Computed values

With TASK, we obtain for O_i near the SiO2/4H-SiC(11-20) interface (7.4 Å deep in the 4H-SiC at interface 2, 0 charge state bonded to 1 C + 1 Si, -2 charge state bonded to 4 Si) (remark: one site in one model; one charge is only metastable; the same calculation in HSE06 missed its lab check) an ε(0/-1) − E_VBM, 4H-SiC of 3.36 eV.